TiSn3S5Se3 (P3m1) by rVV10 (remark: doubtful: the gap is so narrow that the bands may be inverted) → mean electron mass 0.51 electron masses
cubic BeZn₃S₄ (P4̄3m) by DFT-r2SCAN → mean electron mass 0.25 electron masses
tetragonal KAcSnPbSe₄ (I4̄m2) by DFT-PBEsol → mean electron mass 0.11 electron masses
monoclinic Cu₂AlGaCl₈ (C2) by optB88-vdW (remark: doubtful: it relaxed to a cell whose proportions differ from the given one's by over 8%) → mean electron mass 0.66 electron masses
rhombohedral CsKSe₆At₂ (R3) by DFT-r2SCAN → mean electron mass 0.61 electron masses
La4Lu2O9 (P-3m1) by DFT-PBEsol (remark: doubtful) → mean electron mass 1.41 electron masses
tetragonal AgAcPb₂Se₄ (I4/mmm) by TASK → mean electron mass 0.18 electron masses
Be8SeO7 (P3m1) by AM05 → mean electron mass 0.58 electron masses
trigonal HfSi₂C₃ (P3m1) by DFT-r2SCAN (remark: doubtful) → mean electron mass 0.70 electron masses
triclinic CdInAlSe₃Te (P1) by DFT-r2SCAN → mean electron mass 0.18 electron masses
KNaS (P63/mmc) by DFT-PBEsol → mean electron mass 0.27 electron masses
orthorhombic Sr₂Ag₂AsPO₈ (Amm2) by SOGGA11 → mean electron mass 0.48 electron masses
hexagonal CsLiTe (P6̄m2) by DFT-PBEsol → mean electron mass 0.28 electron masses
orthorhombic Mg₂Cd₂Se₃S (Imm2) by DFT-PBEsol (remark: doubtful: the gap is so narrow that the bands may be inverted) → mean electron mass 0.27 electron masses
orthorhombic ScIn₂AlN₄ (Amm2) by r2SCAN+rVV10 → mean electron mass 0.21 electron masses
orthorhombic Mg₂ZrGeN₄ (Pmn2₁) by DFT-r2SCAN → mean electron mass 0.92 electron masses
monoclinic Y₄N₂Br₃Cl₃ (Cm) by DFT-r2SCAN → mean electron mass 1.40 electron masses
orthorhombic IrAsS (Pca2₁) by DFT-r2SCAN → mean electron mass 0.63 electron masses
tetragonal thallium lead iodide (I4/mcm) by DFT-PBEsol → mean electron mass 0.16 electron masses
orthorhombic Sn₂SSe₃ (Pmn2₁) by DFT-PBEsol (remark: doubtful) → mean electron mass 0.30 electron masses
triclinic Al₂SeSCl₂ (P1̄) by r2SCAN+D3(BJ) (remark: doubtful) → mean electron mass 0.47 electron masses
monoclinic Sr₂ScIn₃O₈ (Cm) by DFT-PBEsol → mean electron mass 0.33 electron masses
MgAg2GeS4 (I-42m) by SCAN → mean electron mass 0.21 electron masses
rhombohedral Cs₃K₂AuSb₂ (R3̄m) by v2-sregTM → mean electron mass 0.22 electron masses